Simulation summary

According to r²SCAN+rVV10, the reaction Si-C + H2 → Si-H + H-C of one molecule with one Si-C bond in hydrogenated amorphous silicon carbonitride (SiCN:H) with 39% H (modelled as Si36N22C28H54) (at one 1.85 Å bond picked as typical, with the attacked Si bonded to 1 H, 1 N and 2 C, and the leaving C to 1 H and 3 Si at angles of 106°, 110° and 116° to the bond) (remark: this method missed its lab check on reaction energies; the glass is a bond-switching model) has a reaction free energy (25 °C, 1 bar of each gas) of 2.12 eV, a reaction free energy (400 °C, 1 bar of each gas) of 2.61 eV and a reaction free energy (900 °C, 1 bar of each gas) of 3.27 eV.